rev-vdW-DF2 on r²SCAN+rVV10 geometries predicts that one calcium atom on an unsupported 1H-WS2 monolayer with two neighbouring columns of sulfur removed (remark: not checked against measurements; assumes that the spin changes freely) has a trans-sheet penetration energy barrier measured from the as-landed position of 4.39 eV.

rev-vdW-DF2 gives the reaction PF2* → PF* + F* on Si-terminated tetragonal MoSi2(112) (remark: this method missed its lab check) a transition-state energy relative to the adsorbed reactant of 0.65 eV.

HSE06 on r²SCAN+rVV10 geometries predicts that P42/nmc tetragonal ZrO2, Mn on 3.12% of cation sites, compensating O vacancies on 1.56% of O sites (zero stress, one Zr31MnO63 special quasirandom structure (SQS)) (remark: not checked against measurements) has an offset of the highest occupied level from that of the polar Pca2_1 phase, aligned at the anions of -0.26 eV and a ΔE_CBM vs polar Pca21 phase (anion alignment) of 0.39 eV.

RPBE on r²SCAN+rVV10 geometries predicts that one Nb adatom on free-standing graphene containing a V3 triple vacancy (remark: the same calculation in r2SCAN+rVV10 missed its lab check) has an Eb at the lowest-energy site, relative to the free atom (positive = bound) of 7.94 eV, an ETS − E_free atom for penetration through the sheet of -7.92 eV, an energy at the most stable site relative to an adatom on the pristine sheet of -7.21 eV and a relative energy of the pass-through transition state (zero: adatom on pristine sheet) of -7.19 eV.

r²SCAN+rVV10 gives a surface Hf atom (bonded to 6 O, and to N of the adsorbate; 1.1 Å below the adsorbate-free surface's top heavy atom) beside intact adsorbed NH3 on bare m-HfO2(-111) surface (adsorbate coverage of 0.76 per nm²) a shortest Hf–O bond length of 2.08 angstrom, a maximum Hf–O bond length of 2.30 angstrom and a r(Hf_surf–N_ads) of 2.34 angstrom.

r²SCAN+rVV10 predicts that a 6-atom Cu cluster on α-cristobalite SiO2(101) with 4.9 Si-H per nm² (lowest flat-lying form) (remark: the flat form isn't level) has a closest Cu···Cu contact within the cluster of 2.30 angstrom, a minimum distance to surface H atoms of 1.65 angstrom, a net Bader charge of the cluster of 0.05 e, a cluster net spin magnetic moment from Hirshfeld analysis of 0.0 Bohr magnetons and an E_adh, frozen free-cluster reference (positive = bound) of 1.31 eV.

rev-vdW-DF2 predicts that Mo(N(CH3)2)4 adsorbed on Mo(110) precovered with 14.3 Si per nm² (A = 1.75 nm²) (remark: this method missed its lab check on clean surfaces; includes a transfer of charge that depends on the cell, and is probably overstated; an adsorbed state may be short-lived; it binds differently on the clean surface) has a shift in adsorption energy vs. the clean surface (positive if weaker) of 2.64 eV.

PBEsol on rescaled r²SCAN geometries gives an unsupported (0001) film with a thickness of 1.71 nm, made of hexagonal ruthenium (Ru) (space group P63/mmc) (8-atomic-layer slab, ordered O adsorption on the top side at a coverage of 7.9 × 10¹⁴ atoms/cm², conduction along [1-100] at 300 K) (remark: not checked against measurements) a ballistic electrical conductance per unit width with a rigid -0.2 eV shift of the Fermi level of 29.7 G₀/nm, a ballistic electrical conductance per unit width with a rigid -0.1 eV shift of the Fermi level of 28.7 G₀/nm, a ballistic electrical conductance per unit width with a rigid +0.1 eV shift of the Fermi level of 30.2 G₀/nm and a ballistic electrical conductance per unit width with a rigid +0.2 eV shift of the Fermi level of 30.1 G₀/nm.

ωB97M-V//ωB97X-D3(BJ) predicts that the product complex of the vapor-phase ligand redistribution In(CH3)3 + SiCl4 → In(CH3)2Cl + SiCl3CH3 (spin-zero state) (remark: not checked against measurements) has an enthalpy relative to the separated reactants at 298 K of -120.9 kJ/mol.

HSE06 ΔSCF on r²SCAN geometries predicts that a Zn–vacancy defect pair (Zn_Al–Vac_O) in sapphire (aluminum oxide) (charge +1, atom: Al with 5 O at 1.79 to 1.94 Å, 2.1 Å from the defect) (remark: such values missed their lab check, which had only other elements) has an Al 2p XPS chemical shift relative to the defect-free host of 0.78 eV.

DFT-PBEsol predicts that polar orthorhombic (Pca21) ZrO2 with Ga on 3.12% of the cation sites and Ta on 3.12% of the cation sites (zero external stress, one special quasi-random Zr30GaTaO64 cell, domain-wall-free switching with interchange of the spacer and polar layers) (remark: not checked against measurements) has a ΔE between final and initial polarization states, E_final − E_initial, with dopants kept on their original sites of -1.1 meV per formula unit and a Psp (half the switching charge along c) of 52.0 μC/cm².

DFT-r2SCAN gives cubic niobium (Nb) (space group Im-3m) (stretched along [110], otherwise unconstrained) (remark: the structure may change to another form before the highest stress) a length of the most stretched Nb–Nb bond at 3.1% tensile strain of 2.923 angstrom, a length of the most stretched Nb–Nb bond at 3.8% tensile strain of 2.935 angstrom, a length of the most stretched Nb–Nb bond at 5% tensile strain of 2.957 angstrom, a length of the most stretched Nb–Nb bond at 7.5% tensile strain of 2.999 angstrom, a length of the most stretched Nb–Nb bond at 10% tensile strain of 3.042 angstrom and a length of the most stretched Nb–Nb bond at 12.5% tensile strain of 3.087 angstrom.